RPBE ΔSCF on r2SCAN+rVV10 geometries gives a surface Co atom (bonded to 9 Co, and to Cl of the adsorbate; 0.1 Å above the adsorbate-free surface's top heavy atom; one of 4 alike) beside reacted WOCl4 (split into Cl3OW (on Co) and Cl (on Co)) on pristine Co(0001) (coverage = 1.19/nm2) (remark: its lab check passed, but had no case like this; its calibration, in a metal, may not carry over; other products may be lower; about the mean of a spin-split line) an EB(Co 2p3/2) (EF = 0, calibrated to one experimental line) of 778.10 eV.
PBEsol ΔSCF on r2SCAN+rVV10 geometries gives a surface Co atom (bonded to 7 Si, and to Cl of the adsorbate; 0.5 Å below the adsorbate-free surface's top heavy atom) beside reacted GaCl3 (split into Cl2Ga (on Co and Si) and Cl (on Co and Si)) on Si-terminated bare CoSi2(111) surface (outermost trilayer Si-Co-Si) (coverage = 0.91/nm2) (remark: its lab check passed, but had no case like this; its calibration, in a metal, may not carry over; other products may be lower) an EB(Co 2p3/2) (EF = 0, calibrated to one experimental line) of 778.37 eV.